Ti2PdNi3Al2 (space group P-4m2), strained +3% in shear between [001] and [100] by PET-OMat-S (machine-learned potential) => strain energy Es 2.978 meV/atom, σ_shear 2.361 GPa
NbAs (space group I41md), ε_biax = +2.4% in the (100) plane, all other strains zero by HISS+SOC => strain energy Es 24.92 meV/atom, mean in-plane stress (negative in compression) 9.149 GPa
K3P (space group P63/mmc), biaxially strained by +2.4% in the (0001) plane by vdW-DF-cx => strain energy Es 4.805 meV/atom, mean in-plane stress (negative in compression) 0.889 GPa
KInC2O6 (space group R-3), biaxially strained by +1.6% in the (0001) plane by LDA => strain energy Es 2.103 meV/atom, mean in-plane stress (negative in compression) 1.800 GPa
2H-Si0.5Ge0.5, strained +2.4% in shear between [11-20] and [0001] by r2SCAN => strain energy Es 1.942 meV/atom, σ_shear 1.217 GPa
AlBN2 (space group P-4m2), -3% strain applied along the [100] axis by SCAN+rVV10 => strain energy Es 13.65 meV/atom, tension-positive uniaxial stress -18.43 GPa
tetradymite-type Bi2Te2Se (space group R-3m), strained +1.8% in shear between [11-20] and [1-100] by rVV10 => strain energy Es 0.899 meV/atom, σ_shear 0.470 GPa
ZnAl2Se4 (space group P-42m), under uniaxial strain of +1.5% in the [110] direction, other dimensions fixed by r2SCAN => strain energy Es 1.784 meV/atom, tension-positive uniaxial stress 1.571 GPa
NaAlAsH (space group P63mc), under uniaxial strain of +2% in the [11-20] direction, other dimensions fixed by WC => strain energy Es 2.031 meV/atom, tension-positive uniaxial stress 1.874 GPa
Al3AsSb2 (space group I-4m2), biaxially strained by -3.6% in the (001) plane by r2SCAN => strain energy Es 23.01 meV/atom, mean in-plane stress (negative in compression) -3.922 GPa
BaAg2SnS2Se2 (space group C2), biaxially strained by +1% in the (001) plane by r2SCAN => strain energy Es 0.833 meV/atom, mean in-plane stress (negative in compression) 0.486 GPa
Ba2MnTeO6 (space group Fm-3m), ε_biax = +1.5% in the (001) plane, all other strains zero by MACE-MPA-0 (machine-learned potential) (remark: not the ground state) => strain energy Es 4.731 meV/atom, mean in-plane stress (negative in compression) 3.299 GPa
AgAuBr2Cl2 (space group P-1), biaxially strained by -1.5% in the (001) plane by rVV10 => strain energy Es 0.873 meV/atom, mean in-plane stress (negative in compression) -0.368 GPa
Sr2PtH4 (space group I4/mmm), biaxially strained by -2% in the (001) plane by PBEsol => strain energy Es 3.911 meV/atom, mean in-plane stress (negative in compression) -2.138 GPa
ScSbO4 (space group Cmmm), -0.8% strain applied along the [010] axis by PBEsol => strain energy Es 0.807 meV/atom, tension-positive uniaxial stress -2.366 GPa
RbNaMgO2 (space group C2/c), biaxially strained by -1.5% in the (001) plane by TM (remark: doubtful: the cell isn't fully relaxed) => strain energy Es 3.221 meV/atom, mean in-plane stress (negative in compression) -1.576 GPa